DFT results

clean (110) surface of molybdenum, reaction triazole → C2H3N3* (with its ring open; triazole = 1,2,4-triazole), in-plane cell area 1.12 nm²; r²SCAN+rVV10; transition-state distance of the cleaved N-N bond 1.88 angstrom; lower bound on the imaginary frequency along the reaction coordinate at the transition state 487 cm⁻¹; ZPE(TS) − ZPE(separated reactants) -0.16 eV
rutile TiO2/ZrO2 (001) superlattice, 7 and 1 cation planes in turn, stress-free, space group Pmna, the ideal rutile cell's axes a ≤ b, single domain at 0 K and fixed strain; r²SCAN+rVV10 with PBEsol's Born charges and ε∞ (remark: this method missed its lab check; undoped rutile TiO2 comes out much too soft); orientationally averaged static dielectric constant 191; out-of-plane static dielectric constant 269; static relative permittivity along the a axis 152; static dielectric constant along b 152; static dielectric tensor component ε_cc 269